Simulation summary

According to PBEsol, BaSnGeSbAs (space group P42) (temperature: 300) (remark: without scattering by electrons) has a lattice thermal conductivity in its best direction at 300 K by the Boltzmann equation in PBEsol of 0.36 W/(m K), a mean lattice thermal conductivity with one isotope of each element at 300 K by the Boltzmann equation in PBEsol of 0.35 W/(m K), a lattice thermal conductivity along a at 300 K by the Boltzmann equation in PBEsol of 0.36 W/(m K), a lattice thermal conductivity along b at 300 K by the Boltzmann equation in PBEsol of 0.36 W/(m K) and a lattice thermal conductivity along c at 300 K by the Boltzmann equation in PBEsol of 0.32 W/(m K).
According to PBEsol, Cu2SiTe3 (space group Pnma) (temperature: 300) has a lattice thermal conductivity in its best direction at 300 K by the Boltzmann equation in PBEsol of 2.06 W/(m K), a mean lattice thermal conductivity with one isotope of each element at 300 K by the Boltzmann equation in PBEsol of 1.90 W/(m K), a share of the heat-carrying phonons' scattering that is by four-phonon collisions at 300 K by the Boltzmann equation in PBEsol of 12.2 %, a free path beyond which half of the heat is carried at 300 K by the Boltzmann equation in PBEsol of 25.4 nm, a lattice thermal conductivity along a at 300 K by the Boltzmann equation in PBEsol of 1.62 W/(m K) and a lattice thermal conductivity along b at 300 K by the Boltzmann equation in PBEsol of 1.92 W/(m K).
At the PBEsol level, GdLuO4 (space group Cm) (temperature: 300) (remark: without scattering by spins) shows a lattice thermal conductivity in its best direction at 300 K by the Boltzmann equation in PBEsol of 15.23 W/(m K), a mean lattice thermal conductivity with one isotope of each element at 300 K by the Boltzmann equation in PBEsol of 14.21 W/(m K), a lattice thermal conductivity along a at 300 K by the Boltzmann equation in PBEsol of 14.81 W/(m K), a lattice thermal conductivity along b at 300 K by the Boltzmann equation in PBEsol of 14.73 W/(m K) and a lattice thermal conductivity along c at 300 K by the Boltzmann equation in PBEsol of 12.64 W/(m K).
According to PBEsol, MgAgLuTe3 (space group R3m) (temperature: 300) has a lattice thermal conductivity in its best direction at 300 K by the Boltzmann equation in PBEsol of 1.17 W/(m K), a mean lattice thermal conductivity with one isotope of each element at 300 K by the Boltzmann equation in PBEsol of 1.07 W/(m K), a share of the heat-carrying phonons' scattering that is by four-phonon collisions at 300 K by the Boltzmann equation in PBEsol of 33.4 %, a free path beyond which half of the heat is carried at 300 K by the Boltzmann equation in PBEsol of 36.2 nm, a lattice thermal conductivity along a at 300 K by the Boltzmann equation in PBEsol of 1.17 W/(m K) and a lattice thermal conductivity along b at 300 K by the Boltzmann equation in PBEsol of 1.17 W/(m K).
According to PBEsol, Pb2GeTa4O13 (space group P21) (temperature: 300) has a lattice thermal conductivity in its best direction at 300 K by the Boltzmann equation in PBEsol of 1.22 W/(m K), a mean lattice thermal conductivity with one isotope of each element at 300 K by the Boltzmann equation in PBEsol of 1.16 W/(m K), a share of the heat-carrying phonons' scattering that is by four-phonon collisions at 300 K by the Boltzmann equation in PBEsol of 16.2 %, a free path beyond which half of the heat is carried at 300 K by the Boltzmann equation in PBEsol of 2.5 nm, a lattice thermal conductivity along a at 300 K by the Boltzmann equation in PBEsol of 1.21 W/(m K) and a lattice thermal conductivity along b at 300 K by the Boltzmann equation in PBEsol of 1.15 W/(m K).